Simulation summary

1. ZrBeSi2 (zirconium beryllium silicide) in P4/nmm: PBE net spin moment 0.0 μB/atom
2. Sr3Bi2Te3 (strontium bismuth telluride) in Pmn21: r²SCAN+rVV10 net spin moment 0.0 μB/atom
3. RbBi2F7 in C2/m: r²SCAN+rVV10 net spin moment 0.0 μB/atom
4. KPt2Si2 (potassium platinum silicide) in I4/mmm: r2SCAN net spin moment 0.0 μB/atom
5. CsAsF6 in P3m1: PBE0 net spin moment 0.0 μB/atom
6. Ba3As2 in P-3m1: PBE net spin moment 0.0 μB/atom
7. Sn6As2Te3 in R-3m: r²SCAN+rVV10 net spin moment 0.0 μB/atom
8. cubic perovskite CsYbF3: PBE0 net spin moment 0.0 μB/atom
9. Ce2AlSi3 (cerium aluminum silicide) in Imm2: PBE net spin moment 0.0 μB/atom
10. MgTeO4 in P2/c: r2SCAN net spin moment 0.0 μB/atom
11. RbScSe2 (rubidium scandium selenide) in R-3m: HSEsol net spin moment 0.0 μB/atom
12. TaBO4 in I41/a: PBE0 net spin moment 0.0 μB/atom